DFT results

| compound | symmetry | theory | result |
|---|---|---|---|
| C12H10HgSe2 | No. 14 | r²SCAN+rVV10 | ΔE(VB1–VB2) 0.00 eV |
| CsKNa2I4 | No. 10 | r²SCAN+rVV10 | electron m* at 6° relative to the a–b plane normal 0.32 m0; effective electron mass m*e (⊥ to that direction) 0.34 m0 |
| CaRhAs | No. 189 | r²SCAN | nearest-neighbour Rh–As distance 2.57 Å; nearest-neighbour Ca–As distance 2.89 Å |
| CaIrAl2 | No. 62 | r²SCAN | wavelength of the dip in reflectivity 410 nm; reflectivity at the dip 42 % |
| Tl6PuO12 | R-3 | r²SCAN | 6s orbital population per Tl atom (occupied states) 0.8; EF-referenced center of mass of the occupied Tl 6s partial DOS -6.58 eV; 6p orbital population per Tl atom (occupied states) 0.7; EF-referenced center of mass of the occupied Tl 6p partial DOS -4.47 eV; 6d orbital population per Pu atom (occupied states) 1.7; EF-referenced center of mass of the occupied Pu 6d partial DOS -5.04 eV |
| Ni3Sb2Te2 | No. 12 | r²SCAN | plasma frequency 4.51 eV; root mean square (RMS) electron velocity on the Fermi surface 5.35 ×10⁵ m/s; ρ·λ 14.0 ×10⁻¹⁶ Ω m²; ωp,min 3.13 eV; Drude plasma energy (maximum over directions) 5.20 eV; ρλ along the most favorable axis 10.8 ×10⁻¹⁶ Ω m² |
| Ba4SnAs4 | No. 137 | r²SCAN+rVV10 | conduction-band effective mass parallel to the ab plane 0.55 m0; electron m* (∥ c) 2.3 m0 |
| SiS2-type BeI2 | - | r²SCAN+rVV10 | nearest-neighbour Be–I distance 2.42 Å |
| ZrTi4Cu | No. 123 | r²SCAN | resistivity × MFP, worst axis 17.2 ×10⁻¹⁶ Ω m² |
| HgAsS2 | No. 5 | r²SCAN+rVV10 | average volume per atom 24.4 Å³/atom |
| kyanite (Al2SiO5) | - | r²SCAN shifted to the HSE06 gap | lowest photon energy with direct absorption coefficient α_dir ≥ 1 μm⁻¹ 8.04 eV; calculated excess of the optical onset over the energy gap 0.34 eV; lowest photon energy with direct absorption coefficient α_dir ≥ 10 μm⁻¹ 8.90 eV; linear absorption coefficient (direct transitions, 589 nm) 0.00 per μm; ideal PCE at 0.5 μm absorber thickness (direct transitions only) 0.0 % |
| Zr6PTe2 | P-62m | r²SCAN | absorption cross section per particle volume (C_abs/V) for a small sphere immersed in water, 400 to 700 nm 15 μm²/μm³; absorption cross section per particle volume (C_abs/V) for a small sphere immersed in water, 700 to 1350 nm 4.0 μm²/μm³ |
| HfTiSn | No. 194 | r²SCAN | Hf-site Vzz -0.56 ×10²¹ V/m²; ηQ(Hf) 0.00; absolute value of the nuclear quadrupole coupling constant of hafnium 45.6 MHz; position of the highest-frequency peak in the hafnium NQR spectrum 9.76 MHz; Ti-site Vzz 5.58 ×10²¹ V/m²; ηQ(Ti) 0.00 |
| Ag5PtCl12 | No. 2 | r²SCAN+rVV10 shifted to the HSE06 gap | refractive index at 589 nm for light polarized nearly perpendicular to the ab plane 1.88; index of refraction at 589 nm along a principal axis tilted 58° from b 2.18; refractive index at 589 nm in a direction 31° from the a axis 2.54 |
| C9H14N2O7 | P21 | r²SCAN+rVV10 | ΔE(VB1–VB2) 0.00 eV |
| TiNbN | No. 156 | r²SCAN | formation energy -1.24 eV per atom |
| Rb2NaAlO3 | No. 12 | r²SCAN | average volume of rubidium atoms by Bader partitioning 24.5 Å3; average volume of sodium atoms by Bader partitioning 9.5 Å3; average volume of aluminum atoms by Bader partitioning 3.7 Å3; average volume of oxygen atoms by Bader partitioning 19.5 Å3 |
| Rb2NiSnF6 | No. 225 | r²SCAN+U | calculated direct band gap 3.59 eV; calculated SOC-corrected band gap 3.46 eV |
| RbLiNpO3 | No. 63 | r²SCAN | hull distance 0.0 meV/atom; crystal binding energy relative to isolated atoms 5.23 eV per atom; volumetric mass density 6.42 g/cc; DFT+SOC formation energy -2.694 eV per atom |
| CoMnGaO4 | No. 91 | r²SCAN+U | calculated bandgap energy 2.20 eV |
| Ca3BiP | No. 221 | r²SCAN+rVV10 | average volume of calcium atoms by Bader partitioning 16.3 Å3; average volume of bismuth atoms by Bader partitioning 70.0 Å3; average volume of phosphorus atoms by Bader partitioning 37.3 Å3 |
| CsK2CrF6 | No. 14 | r²SCAN+U | formation energy -3.09 eV per atom |
| LaIrAuSn2 | No. 11 | r²SCAN | 5d orbital population per Au atom (occupied states) 9.6; EF-referenced center of mass of the occupied Au 5d partial DOS -4.89 eV; 5s orbital population per Sn atom (occupied states) 1.4; EF-referenced center of mass of the occupied Sn 5s partial DOS -7.84 eV; 5p orbital population per Sn atom (occupied states) 2.7; EF-referenced center of mass of the occupied Sn 5p partial DOS -3.20 eV |
| Ba3LaLuS6 | No. 167 | r²SCAN+rVV10 shifted to the HSE06 gap | ordinary index no at 589 nm (E ⊥ c) 2.37; real part of the refractive index for E ∥ c at 589 nm 2.50 |
| BiSn3Se6 | P21/m | HSE06 | calculated SOC-corrected band gap 0.00 eV |
| Sr2ZnO2Br2 | No. 139 | r²SCAN+rVV10 | basal-plane hole effective mass 0.49 m0 |
| Ta6Nb3Te2S3 | No. 11 | r²SCAN | density of states at the Fermi level 0.46 per eV per atom |
| Zr2AgZn | No. 99 | r²SCAN | L* 82; CIELAB a* 1; yellowness (b*) -2; metric chroma C*ab 2 |
| Tl6Fe3Br14 | No. 1 | r²SCAN+U+rVV10 | total spin mag. moment incl. SO coupling 4.00 μB per formula unit |
| Hg3SnSe2F6 | C2/m | r²SCAN | formation energy -1.73 eV per atom |
| YMg4Ga2 | Cmmm | r²SCAN | formation energy -0.30 eV per atom |
| Pd2Pt3In2 | No. 12 | r²SCAN | 5p orbital population per In atom (occupied states) 2.1; EF-referenced center of mass of the occupied In 5p partial DOS -4.19 eV |